{"compound": "am-InGaZnO4", "system": "In atom (neighbours O at 2.05, 2.07, 2.21 and 2.25 Å; H at 1.84 Å; nearest metal In at 3.08 Å; 1.84 Å from the defect) at an O vacancy holding one H (charge +1; as H on metal; the missing O was bonded to 2 In and 1 Zn; nearest metals In at 2.0 Å, In at 2.2 Å, Zn at 2.6 Å, Ga at 3.4 Å and Ga at 3.6 Å)", "method": "LAK ΔSCF on r2SCAN geometries", "remark": "not checked against measurements; a learned potential made the glass; includes a lasting rearrangement of the glass; without the cell's charged background, about 0.2 eV higher per unit of positive charge", "indium 3d core-level binding energy minus its mean value in the film without defects [eV]": 0.49}